Simulation summary

* amorphous HfO2 with 6.7 OH per nm², reaction O-H* + HfCl4 → O-HfCl3* + HCl at a full inhibitor layer of 1,2-ethanedithiol (bound by ethanedithiol + OH* → C2H5S2* + H2O; 3.3 per nm²), less one molecule per cell,, 1.19 nm² cell: r2SCAN+rVV10 (remark: an unconfirmed saddle; one patch of a glass that a learned potential made) partial charge of the reacting O atom at the transition state from Bader analysis -1.34 e, partial charge of the reacting H atom at the transition state from Bader analysis 0.45 e, partial charge of the reacting Hf atom at the transition state from Bader analysis 2.48 e, partial charge of the reacting Cl atom at the transition state from Bader analysis -0.53 e
* amorphous SiO₂ with 4.1×10¹⁴ OH/cm², reaction O-H* + Ru(tmm)(CO)3 → O-Ru(CO)3(tmm·H)* (Ru(tmm)(CO)3 = tricarbonyl(trimethylenemethane)ruthenium) at a full inhibitor layer of 1,3-diisopropylimidazol-2-ylidene (bound by IiPr + H* → C9H17N2*; 0.7 per nm²), 1.45 nm² cell: r2SCAN+rVV10 (remark: one patch of a glass that a learned potential made; the slab has a lower form) partial charge of the reacting O atom at the transition state from Bader analysis -1.47 e, partial charge of the reacting H atom at the transition state from Bader analysis 0.60 e, partial charge of the reacting Ru atom at the transition state from Bader analysis 0.95 e, partial charge of the reacting C atom at the transition state from Bader analysis -0.17 e